Computed values

crystal; case; theory; remark; nearest-neighbour distance from Tl [Å]
Tl_i in amorphous Al2O3; defect charge +2, energetically preferred site of each cell, arithmetic mean over cells; r2SCAN; "this method missed its lab check; a learned potential made the glass; charge or spin leaves the guest in some cells"; 2.42